Simulation summary

r2SCAN predicts that SrCa₁₀Mg₂ (Fmmm, orthorhombic) has a Sr-4d N(EF) per eV per Sr atom of 0.77 and a Ca-3d N(EF) per eV per Ca atom of 0.89.
r2SCAN+rVV10 gives Cs₂MgU₂Te₆ (C2/m, monoclinic) a U-6d N(EF) per eV per U atom of 0.048, a U-5f N(EF) per eV per U atom of 0.70, a Te-5s N(EF) per eV per Te atom of 0.003 and a Te-5p N(EF) per eV per Te atom of 0.044.
r2SCAN predicts that Pt₂Zn (C2/m, monoclinic) has a Pt-5d N(EF) per eV per Pt atom of 0.63 and a Zn-3d N(EF) per eV per Zn atom of 0.010.
r2SCAN predicts that ScAu2Zn2Ga2 (R-3m) has a Sc-3d N(EF) per eV per Sc atom of 0.64, an Au-5d N(EF) per eV per Au atom of 0.082, a Zn-3d N(EF) per eV per Zn atom of 0.005, a Ga-4s N(EF) per eV per Ga atom of 0.047 and a Ga-4p N(EF) per eV per Ga atom of 0.23.
r2SCAN gives Ca2Pd2Zn3 (C2/m) a Ca-3d N(EF) per eV per Ca atom of 0.44, a Pd-4d N(EF) per eV per Pd atom of 0.13 and a Zn-3d N(EF) per eV per Zn atom of 0.007.
r2SCAN gives TiMn₂Co₅ (I4/mmm, tetragonal) a Ti-3d N(EF) per eV per Ti atom of 0.54, a Mn-3d N(EF) per eV per Mn atom of 0.29 and a Co-3d N(EF) per eV per Co atom of 0.58.
r2SCAN predicts that ScRh₂Si₃ (I4/mmm, tetragonal) has a Sc-3d N(EF) per eV per Sc atom of 0.76, a Rh-4d N(EF) per eV per Rh atom of 0.26 and a Si-3p N(EF) per eV per Si atom of 0.26.
r2SCAN predicts that Sr₂Rh₃CuAs₄ (P4̄m2, tetragonal) has a Sr-4d N(EF) per eV per Sr atom of 0.33, a Rh-4d N(EF) per eV per Rh atom of 0.75, a Cu-3d N(EF) per eV per Cu atom of 0.20, an As-4s N(EF) per eV per As atom of 0.061 and an As-4p N(EF) per eV per As atom of 0.43.
r2SCAN gives marcasite-type manganese diantimonide a Mn-3d N(EF) per eV per Mn atom of 0.39, a Sb-5s N(EF) per eV per Sb atom of 0.027 and a Sb-5p N(EF) per eV per Sb atom of 0.28.
r2SCAN+rVV10 predicts that Ba₂Pd₃ZnSb₄ (P4̄m2, tetragonal) has a Ba-5d N(EF) per eV per Ba atom of 0.27, a Pd-4d N(EF) per eV per Pd atom of 0.28, a Zn-3d N(EF) per eV per Zn atom of 0.009, a Sb-5s N(EF) per eV per Sb atom of 0.030 and a Sb-5p N(EF) per eV per Sb atom of 0.42.
r2SCAN predicts that Zr₃Pd₄As₄ (Pm, monoclinic) has a Zr-4d N(EF) per eV per Zr atom of 0.20, a Pd-4d N(EF) per eV per Pd atom of 0.068, an As-4s N(EF) per eV per As atom of 0.004 and an As-4p N(EF) per eV per As atom of 0.067.
r2SCAN+rVV10 predicts that AgBi (P63/mmc) has an Ag-4d N(EF) per eV per Ag atom of 0.071, a Bi-6s N(EF) per eV per Bi atom of 0.024 and a Bi-6p N(EF) per eV per Bi atom of 0.65.
r2SCAN predicts that LuCr₂Si₂ (I4/mmm, tetragonal) has a Lu-5d N(EF) per eV per Lu atom of 0.40, a Lu-4f N(EF) per eV per Lu atom of 0.003, a Cr-3d N(EF) per eV per Cr atom of 0.59 and a Si-3p N(EF) per eV per Si atom of 0.18.
r2SCAN gives Ra₃Re₂O₉ (R3̄m, rhombohedral) a Ra-6d N(EF) per eV per Ra atom of 0.038, a Re-5d N(EF) per eV per Re atom of 0.86 and an O-2p N(EF) per eV per O atom of 0.13.
r2SCAN gives YCu₃Si₂ (C2/m, monoclinic) an Y-4d N(EF) per eV per Y atom of 0.39, a Cu-3d N(EF) per eV per Cu atom of 0.096 and a Si-3p N(EF) per eV per Si atom of 0.30.
r2SCAN+rVV10 predicts that HgBiSb (C2/m) has a Hg-5d N(EF) per eV per Hg atom of 0.005, a Bi-6s N(EF) per eV per Bi atom of 0.015, a Bi-6p N(EF) per eV per Bi atom of 0.17, a Sb-5s N(EF) per eV per Sb atom of 0.012 and a Sb-5p N(EF) per eV per Sb atom of 0.17.